Computed values

Al3Pd2IrY3 (P-62m), (10-10)-oriented surface, 6.0 Å thick by DFT-LDA → WF 2.71 eV
As2Te3, Cl incorporated on the Te sublattice (Cl_Te) (3-fold site) in a sheet, doped with 8.33% chlorine by r²SCAN (remark: doubtful) → WF 4.49 eV
Sn4NiPd (P21/c), (010)-oriented surface, 7.0 Å thick by HSE03 (remark: doubtful: the cells may differ in a second way, such as a distortion that only some of them made, so their differences needn't come from the stated change) → WF 4.24 eV
Rh3MnSc2 (Cmmm), (100)-oriented surface, 8.7 Å thick by HSEsol → WF 4.08 eV